{"compound": "Rh₅TiZn₄", "space_group": "P4/mmm, #123", "method": "DFT-r2SCAN", "nearest neighbours (Rh–Zn) [Å]": 2.56, "nearest neighbours (Ti–Rh) [Å]": 2.60}
{"compound": "Ba₆PdRh", "space_group": "C2/m, #12", "method": "r2SCAN+rVV10", "bulk modulus [GPa]": 13}